compound  system  theory  remark  initial-state O 1s binding-energy shift (relative to its element's mean in the defect-free film) [eV]  initial-state O 1s binding-energy shift (relative to the same atom without the defect) [eV]
amorphous ternary oxide containing indium and zinc in a mole ratio of 1 to 3  O atom (bonded to 1 In and 3 Zn; 3.13 Å from the defect) at interstitial H (charge +1; as a hydroxyl; nearest metals Zn at 2.4 Å, Zn at 2.4 Å, Zn at 2.5 Å, Zn at 2.5 Å and In at 3.0 Å)  r²SCAN  not checked against measurements; a learned potential made the glass; includes a lasting rearrangement of the glass; without the cell's charged background, about 0.2 eV higher per unit of positive charge; with the core hole its sign may differ  -0.24  0.07